{"compound": "hydroxylated monoclinic HfO2(-111), with 2.3 terminal OH and 2.3 bridging OH per nm²", "system": "band of the Mo-O stretch of OH bonded to Mo (one mode per cell) at the reacting site after the step O-MoO2Cl* + H2O → O-MoO2(OH)* + HCl (earlier: MoO2Cl2 binds at O-H and loses Cl as HCl), 1.3 nm² cell", "method": "DFT (PBEsol)", "remark": "the product may have lower forms", "mean length of the stretching bonds [Å]": 1.871}